## adsorbate-free Mo (110) facet, surface Mo atom (bonded to 10 Mo, and to 2 C and Ru of the adsorbate; level with the adsorbate-free surface's top heavy atom) beside reacted tricarbonyl(2,3-dimethylbutadiene)ruthenium (split into C8H10O2Ru (on Mo) and CO (on Mo)), adsorbate coverage of 0.89 per nm²
RPBE ΔSCF on r2SCAN+rVV10 geometries results
remark: its lab check passed, but had no case like this; other products may be lower
EB(Mo 3d5/2) (EF = 0, calibrated to one experimental line): 227.77 eV
XPS chemical shift of Mo 3d5/2 from the substrate component: -0.12 eV